GGA-PBEsol run on K2LiTlI4 (P2/m) finished: effective mass of electrons = 0.49 m₀
HSE run on Al1 B1 In1 Sb3 (Pmn2_1) finished: effective mass of electrons = 0.32 m₀